First-principles data

Calculations on Ba2NbO6Zr (P4/mmm) ((100) in-plane biaxial strain of -2.4%, no out-of-plane cell relaxation) with PET-OMAD-S (machine-learned potential) yield an elastic strain energy of 22.55 meV/atom and an avg. in-plane stress (+ = tension) of -11.37 GPa.

With CHGNet 0.3.0 (machine-learned potential), we obtain for an ultrathin sheet of CIPSe (uniaxial strain of -1% parallel to the shortest primitive vector) an elastic strain energy of -13.57 meV/atom and a uniaxial stress as force per unit width (positive for tension) of 0.233 N/m.

Calculations on MgO2Zn (P4/mmm) (-0.75% biaxial strain parallel to (001)) with PBEsol yield an elastic strain energy of 1.125 meV/atom and an avg. in-plane stress (+ = tension) of -2.319 GPa.

Calculations on enargite AsCu3S4 (-0.8% biaxial strain parallel to (001)) with PET-MAD-S 1.6 (machine-learned potential) yield an elastic strain energy of 1.147 meV/atom and an avg. in-plane stress (+ = tension) of -1.316 GPa.

Calculations on InN4ScY2 (Cm) (-0.75% strain applied along the [100] axis) with PBE yield an elastic strain energy of 0.717 meV/atom and a uniaxial stress (+ tensile, − compressive) of -2.133 GPa.

Calculations on Zr2WMoS8 (P3m1) (-1.5% uniaxial strain along [1-100]) with GFN1-xTB (tight binding) (remark: doubtful: it relaxed to a cell whose proportions differ from the given one's by over 8%) yield an elastic strain energy of 1.545 meV/atom and a uniaxial stress (+ tensile, − compressive) of -1.742 GPa.

With PET-MAD-S 1.6 (machine-learned potential), we obtain for Pb2ZrGeO6 (Amm2) (-2.4% biaxial strain in the (100) plane) an elastic strain energy of 7.319 meV/atom and an avg. in-plane stress (+ = tension) of -3.715 GPa.

Calculations on Mg2SSe (P-4m2) (+2% biaxial strain parallel to (001)) with r2SCAN+rVV10 yield an elastic strain energy of 2.737 meV/atom and an avg. in-plane stress (+ = tension) of 0.882 GPa.

Calculations on Ge3Se4Sn (C2/m) ((001) in-plane biaxial strain of +1%, no out-of-plane cell relaxation) with PBEsol yield an elastic strain energy of 2.083 meV/atom and an avg. in-plane stress (+ = tension) of 1.551 GPa.

Calculations on AsNb4P5Ta2 (Cm) (-1% strain applied along the [010] axis) with PET-MAD-S 1.6 (machine-learned potential) yield an elastic strain energy of 1.137 meV/atom and a uniaxial stress (+ tensile, − compressive) of -2.241 GPa.

Calculations on GeHfO7Y2 (Cm) (+1.6% strain applied along the [010] axis) with SevenNet-0 (machine-learned potential) yield an elastic strain energy of 0.728 meV/atom and a uniaxial stress (+ tensile, − compressive) of 0.962 GPa.

Calculations on K2NiF4-type strontium orthostannate (I4/mmm) (+2% biaxial strain parallel to (100)) with rigid-ion Morse (force field) yield an elastic strain energy of 8.389 meV/atom and an avg. in-plane stress (+ = tension) of 4.288 GPa.